First-principles data

Formula & Case & Theory & Remark & Result \\
\hline
HCOOH adsorbed on Ru(0001) precovered with 1.3 cod per nm² & 1.59 nm² cell, cod: 1,5-cyclooctadiene & rev-vdW-DF2 & this method missed its lab check on clean surfaces & adsorption energy E_ads (negative = bound) -0.72 eV \\
N₂ on 1 ML CH₃-capped Si(111) (one CH₃ atop each top Si) & coverage 0.87 per nm², intact & HSE06-D3//r²SCAN+rVV10 & not checked against measurements & adsorption energy (negative if bound) -0.09 eV \\
CH3CH(CH3)OH adsorbed on Mo(110) precovered with 10.7 O per nm² & 1.12 nm² cell & r²SCAN+rVV10//rev-vdW-DF2 & the same calculation in rev-vdW-DF2 missed its lab check on clean surfaces; the layer has a lower arrangement that the search missed & adsorption energy E_ads (negative = bound) -1.52 eV \\